Pd2Ga in Pnma, no. 62, crystal structure from r2SCAN, cell edges b, a, c in order of increasing length
functional: PBEsol
ballistic-limit conductance per cross-sectional area, current crossing the (001) plane: 0.626 ×10¹⁵ S/m²
ballistic-limit conductance per cross-sectional area, current crossing the (100) plane: 0.411 ×10¹⁵ S/m²
ballistic-limit conductance per cross-sectional area, current crossing the (010) plane: 0.600 ×10¹⁵ S/m²
ballistic-limit conductance per cross-sectional area, current crossing the (110) plane: 0.545 ×10¹⁵ S/m²
ballistic-limit conductance per cross-sectional area, current crossing the (101) plane: 0.502 ×10¹⁵ S/m²
ballistic-limit conductance per cross-sectional area, current crossing the (011) plane: 0.635 ×10¹⁵ S/m²

2H polytype of MoS2 (P63/mmc) with phosphorus replacing 6.25% of the sulfur (2.3×10²¹ dopant atoms per cm³), layered bulk, periodic dopants (q = 0), undoped r2SCAN+rVV10 cell, w/o SOC
functional: TASK on r²SCAN+rVV10 geometries
remark: not checked against measurements
doping-induced shift of the lowest sublevel of the split valence band edge: -0.640 eV
weight of the lowest split VBM level in the spectral function: 14 %
dopant-induced energy shift of the second-lowest-lying state split from the valence-band edge: 0.333 eV
SW of the 2nd-lowest VBM sublevel: 81 %

Σ21 (111) twist grain boundary in rock-salt TiN
functional: r2SCAN
remark: not checked against measurements; the work of separation may be too high; may not be converged
W_sep: 4.11 J m-2

amorphous Al2O3 with an OH coverage of 7.2 nm⁻², etch step *Al + *OH + HBr(g) → *Al-Br + H2O(g) (HBr turning OH into H2O), lateral cell area of 1.11 nm²
functional: RPBE//r²SCAN+rVV10
remark: not checked against measurements; a better way to the gas may need less; a higher saddle may lie on the way; a lower path may exist; one patch of a glass that a learned potential made; other bonds change too; the saddle covers only a later part of the step; the surface is metastable, as it has a lower form
overall barrier including desorption (largest rise from any state to a later one): 0.19 eV

low-density amorphous InGaZnO4 (4.75 g/cm³) with one O atom replaced by Cl
functional: HSE06
remark: a learned potential made the glass; not checked against measurements; some of its traps are shallow in r2SCAN, and may ionise in a larger cell
σ[ε(+1/-1)], site-to-site: 0.20 eV

(100)-oriented orthorhombic Hf0.5Zr0.5O2 on amorphous SiO2, Zr atom (bonded to 6 O at 1.99 to 2.20 Å; 2.4 Å from the defect's centre; 3.8 Å into the orthorhombic Hf0.5Zr0.5O2 from the interface) at an O vacancy (charge +2; 3.0 Å into the orthorhombic Hf0.5Zr0.5O2 from the interface) in a stack
functional: r²SCAN ΔSCF on HSE06 geometries
remark: atoms' shifts narrowly missed their lab check; one small model of the interface; the alloy is an ordered stand-in
Zr 3d chemical shift relative to the same atom in the absence of the defect: 0.42 eV

Al2O3-covered, cation-terminated In0.5Ga0.5As(001), As atom (bonded to 2 Ga at 2.44 to 2.48 Å and 2 In at 2.60 to 2.64 Å; 2.1 Å into the In0.5Ga0.5As from the interface) in a stack
functional: PBEsol ΔSCF on HSE06 geometries
remark: atoms' shifts narrowly missed their lab check; one small model of the interface; the alloy is an ordered stand-in
As 3d CLS vs. mean BE inside In0.5Ga0.5As: -0.27 eV
initial-state component of the arsenic 3d chemical shift from the mean peak position inside the In0.5Ga0.5As: -0.31 eV
final-state term of ΔE_B(As 3d) relative to the mean line in the In0.5Ga0.5As interior: 0.04 eV

NH2 adsorbed on bare W(110), coverage 0.88 per nm², intact
functional: r²SCAN+rVV10
remark: this method missed its lab check; at best metastable, as a reacted form is lower in r2SCAN+rVV10
adsorption energy, negative when adsorption is favourable: -3.91 eV

Rh(CH2CHCH2)3 adsorbed on Rh(111) already carrying 1.9 CH2CHCH2 adsorbates per square nanometre, simulation cell of 1.57 nm² in the surface plane
functional: r²SCAN+rVV10//rev-vdW-DF2
remark: the same calculation in rev-vdW-DF2 missed its lab check on clean surfaces; the slab's lower magnetic state isn't used
surface binding energy of the adsorbate, E_b (negative if bound): -1.41 eV

hydroxylated m-HfO2(-111) slab with 2.3 singly coordinated and 2.3 bridge-bonded OH groups per nm² of surface, Si atom (in C4H12NSi; bonded to N and 2 C, and to O of the surface) of the adsorbed product of the step O-H* + SiMe2(NMe2)2 → O-SiMe2(NMe2)* + HNMe2, areal coverage of 0.76 per square nanometer
functional: PBEsol ΔSCF on r²SCAN+rVV10 geometries
remark: its lab check passed, but had no case like this; the product may have lower forms
Si 2p3/2 BE (vs. E_vac of the adsorbate-free surface, one-point calibration to experiment): 105.94 eV

Cu in Fm-3m, no. 225, (5 5 -1) free surface, non-reconstructed, misoriented from the (110) plane
functional: PBEsol
remark: not checked against measurements
specific surface energy: 1.88 J m-2

alpha-Si3N4, hafnium substitutional on silicon, 6c site, 4-fold coordinated by nitrogen, average site–N distance 1.74 Å
functional: DD-RSH-CAM
remark: this charge state isn't settled
r_min(Hf–N), charge state q = -2: 2.02 Å
displacement of Hf from the lattice site in charge state -2: 0.25 Å
r_min(Hf–N), charge state q = -3: 2.05 Å
displacement of Hf from the lattice site in charge state -3: 0.33 Å
r_min(Hf–N), charge state q = -4: 2.09 Å
displacement of Hf from the lattice site in charge state -4: 0.56 Å